HfO₄Si [I4₁/amd], K-on-Si substitution (KSi)
functional: r²SCAN
distance between K and its nearest neighbor O in the +3 charge state: 2.34 Å
off-center distance of the K dopant, charge state +3: 1.28 Å
distance between K and its nearest neighbor O in the +2 charge state: 2.30 Å
off-center distance of the K dopant, charge state +2: 1.47 Å
distance between K and its nearest neighbor O in the +1 charge state: 2.27 Å
off-center distance of the K dopant, charge state +1: 1.47 Å